Computed values

* monoclinic PtSn₂S₄Se₂ [Cm]: r2SCAN-L electron effective mass 0.81 m_e
* cubic CuPdYLa [F4̄3m], Li_{Cu} center, 1/8 substitution: MACE-MPA-0 (machine-learned potential) substitution energy E_sub 0.36 eV
* (100)-oriented tetragonal RhIr₂Fe surface [I4̄m2], 3.8 Å thick film: DFT-r2SCAN surface formation energy 2.58 J/m^2
* rhombohedral Mg₁₇Ba₂ [R3̄m], Ca_{Ba} center, 1/4 substitution: DFT-HSE06 N(E) within ~0.4 eV of E_F 0.447 states/eV per atom
* monoclinic In₂Sb₄Te₉ [Cm], nanosheet, number of layers: 1: rev-vdW-DF2 (remark: doubtful) valence band maximum below the vacuum level 5.30 eV
* trigonal MnScCsBr₆ [P312]: DFT-PBEsol compression modulus 15 GPa
* triclinic Hg₇CdS₃Te₅ [P1], neutral V_{S} center (site 2 of 3), vs. pure elements, 32 atoms/cell: DFT-HSE06 (remark: doubtful: it includes the strain energy of another functional's geometry) ΔE_f 0.98 eV
* monoclinic Al₂In₂ScN₅ [Cm]: DFT-PBEsol static ε_r 11.2
* YCo4Sn6 [I-42m], (001) surface, 13.9 Å film: OFR2 N(E) within ~0.2 eV of E_F 0.634 states/eV per atom
* (112̄0)-oriented trigonal AgPt₂ surface [P3̄m1], 12.4 Å thick film: HISS calculated energy band gap 0.00 eV
* (010)-oriented orthorhombic AlIn₅As₃Sb₃ surface [Amm2], 8.6 Å thick film: DFT-r2SCAN vacuum work function 4.38 eV
* ZrSnSe4 [Pmn21], sheet, 3 layers: r2SCAN+D3(BJ) mean nearest-neighbour (NN) spacing 2.687 Å, thickness excluding van der Waals radii 15.68 Å, mean interlayer distance 6.261 Å